Simulation summary

Compound; Space group; Case; Method; Remark; Result
InSbO3; R-3; ultrathin sheet, number of layers: 2; r2SCAN+D3(BJ); -; average electron effective mass 1.27 m0
La3CuAl3Si2; P-62m; -; r2SCAN meta-GGA; -; calculated band gap 0.00 eV
TaCo2Cu; P4/mmm; Sc dopant on a Ta site (Sc_Ta), 1 out of 8; r2SCAN+SOC; doubtful: the average over energy may be far from the value at the Fermi level itself, and can even change the other way; density of electronic states g(E) within roughly 0.4 eV on either side of the Fermi level 0.586 states/eV per atom
MgZnSe2; Pmn21; (100) surface, 10.2 Å film; vdW-DF-cx; -; EA 3.53 eV